Simulation summary

We ran r2SCAN+rVV10 on the etch step (*O)SiF3 + ClF3(g) → *OClF2 + SiF4(g) (ClF3 breaking the last Si-O back bond; once the site has reacted with 1 HF) on hydroxylated (0001) surface of α-quartz SiO2 with 9.7 geminal Si-OH groups per nm² (supercell cross-section 1.44 nm²) (remark: not checked against measurements) and found that its reactant adsorption energy (negative if bound) is -0.51 eV, its overall reaction energy (isolated reactants to isolated products) is 0.26 eV, its ΔEr for the most favorable site identified (isolated reactants → isolated products) is -0.39 eV and its reaction energy from separated reactants to adsorbed products is -0.13 eV.

When interstitial Pd in wurtzite CdS (space group P63mc) is calculated with DD-RSH-CAM (remark: a lower state may be missing; a further charge may be stable; this method missed its lab check), the max. stable charge state q is 2 e and the lowest thermodynamically stable charge state is 0.00 e.

When the Mg–vacancy complex (MgIn–VIn) in bixbyite In2O3 (6-fold O-coordinated In site (mean distance 2.18 Å) and 6-fold O-coordinated In site (mean distance 2.19 Å), total magnetic moment 2 μB for q = 0 and 1 μB for q = -1) is calculated with HSE06 (remark: one vibration describes it poorly; such values missed their lab check), the mean number of phonons emitted (Huang–Rhys factor) on relaxing in charge state 0 from the charge -1 geometry is 47, the ħΩ (charge 0, 0/-1 configuration coordinate) is 24 meV and the ħΩ (charge -1, 0/-1 configuration coordinate) is 29 meV.

We ran r2SCAN+rVV10 on a C atom (bonded to 2 O and C, and to O of the surface) of intact adsorbed CF3COOH on clean monoclinic HfO2(-111) surface (surface coverage 0.76 nm⁻²) (remark: at best metastable, as a reacted form is lower; a bond of the surface opens) and found that its shortest C-O bond distance is 1.31 Å, its d_max(C–O) is 1.47 Å, its C-C bond distance is 1.54 Å, its bond length between adsorbate C and surface O is 1.40 Å and its height above the topmost non-hydrogen atom of the adsorbate-free surface is 0.9 Å.

When interstitial Be at the Ga core of the 90° Shockley partial in GaSb (space group F-43m) (Burgers vector 1/6⟨112⟩, line along ⟨110⟩, glide plane (111), core structure: glide set, with the double-period reconstruction, one defect per 17.3 Å of line) is calculated with HSE06 on r2SCAN geometries (remark: the same calculation in r2SCAN missed its lab check in Si; the core shifts or is rebuilt, so it depends on the defects' spacing; an electronic state is unsure), the dislocation binding energy of the defect with charge 0, positive if attractive is 0.61 eV.

When the reaction NiCp(NO)* → Ni(NO)* + (Cp)* on Ni-terminated δ-Ni2Si(100) (axes b < a < c) precovered with 22.9 Ni per nm² (cell cross-section 1.05 nm^2) is calculated with harmonic transition-state theory on r2SCAN+rVV10//rev-vdW-DF2 (remark: the same calculation in rev-vdW-DF2 missed its lab check on clean surfaces' barriers; the saddle has no imaginary mode on a rigid slab; may include the slab's own magnetism; may be too fast, as any rise to the separated fragments isn't counted), the base-10 logarithm of the reactive sticking coefficient at 300 °C is 0.0.

When a surface Mo atom (bonded to H and 10 Mo, and to C of the adsorbate; level with the adsorbate-free surface's top heavy atom) beside intact adsorbed CH2 on clean Mo(110) (surface coverage 0.89 nm⁻²) is calculated with r2SCAN ΔSCF on r2SCAN+rVV10 geometries, the Mo 3d5/2 binding energy (referenced to the Fermi level, calibrated to one measured line) is 227.88 eV, the Mo 3d5/2 CLS relative to the substrate component is -0.01 eV, the ΔBE_initial(Mo 3d5/2) vs. substrate peak is 0.10 eV and the ΔBE_final(Mo 3d5/2) vs. substrate peak is -0.11 eV.

We ran r2SCAN on the Cl_Cu substitutional defect at the (101) symmetric [010]-tilt grain boundary in θ-CuAl2 (one solute per 0.92 nm² of boundary area) (remark: not checked against measurements; a lower structure of the clean boundary exists; may depend strongly on the coverage) and found that its free-surface segregation energy from its most stable form, off the lattice sites beside an empty Cu site, in bulk CuAl2 (negative if bound) (solute at its most stable site on either fracture surface) is -4.06 eV.

When SiHI2 adsorbed on Sc/Si-terminated ScSi(010) (axes c < a < b) is calculated with optB88-vdW//rev-vdW-DF2 (remark: the same calculation in rev-vdW-DF2 missed its lab check; some starts fell apart, so it may be short-lived), the reaction energy to form it from the gases HI, SiH4 and H2 is -4.04 eV.

We ran PBEsol on rescaled r2SCAN geometries on a Cl interstitial (Cl_i) in TaN (space group P-6m2, #187) (host N forced off its site and replaced there by Cl, exposed to 1 bar Cl2 gas, compound formation suppressed) (remark: not checked against measurements; the small cell strains the interstitial, raising its energy) and found that its log₁₀ ceq (dissolved Cl atoms per host atom, T = 100 °C) is -125.4, its log₁₀ ceq (dissolved Cl atoms per host atom, T = 400 °C) is -71.6 and its log₁₀ ceq (dissolved Cl atoms per host atom, T = 800 °C) is -46.6.

When Al(CH3)2Cl adsorbed on Al/Sc-terminated Al3Sc(111) precovered with 7.7 Br per nm² (1.16 nm² cell) is calculated with optB88-vdW//rev-vdW-DF2 (remark: the same calculation in rev-vdW-DF2 missed its lab check on clean surfaces; an adsorbed state may be short-lived; it binds differently on the clean surface), the change in adsorption energy relative to the clean surface (positive = weaker binding) is 0.85 eV.

When the N–S complex (NC–SC) in diamond (C) (charge 0, spin 1/2, about Cs symmetry, nucleus: N with 3 C at 1.44 to 1.45 Å, part of the defect, 2.13 Å from the atom with the most spin) is calculated with HSE06 (remark: this charge is never the stable one), the ¹⁴N HFC principal value Aii (lowest in magnitude) is 0.12 MHz, the principal component of A(¹⁴N) with the second-largest magnitude is -0.45 MHz, the principal ¹⁴N hyperfine coupling constant of largest magnitude is 1.66 MHz and the core polarisation term of the ¹⁴N isotropic HFCC is -0.60 MHz.